Formula	Symmetry	Method	Magnetic moment per atom [μ_B/atom]
TiOF	R-3m, no. 166	PBE	0.33
Co6FeMn	P4/mmm, no. 123	PW91	1.62